First-principles data

Q: What does LAK on r2SCAN geometries give for a Zn atom (bonded to 4 O at 1.94 to 2.06 Å) in InGaZnO₄ quenched into the amorphous state at 3 K ps⁻¹ (sample 3, generated by quenching, no defect introduced) (remark: such values missed their lab check; a learned potential made the glass)?
A: The ⁶⁷Zn C_Q is -15.3 MHz.